Simulation summary

compound & symmetry & functional & calculated energy band gap [eV] \\
\hline
ScHI$_{2}$ & R3m & HISS+SOC & 2.98 \\